When Sc2SbSe [P4/mmm] is calculated with DFT-LDA (remark: without LO-TO splitting), the highest-frequency Γ mode without LO–TO splitting is 276 cm⁻¹. When Ba$_2$NF [R-3m] (biaxial ε$_∥$ = +2.4%, (0001) plane) is calculated with HSEsol+SOC, the calculated VBM–CBM gap is 1.8 eV.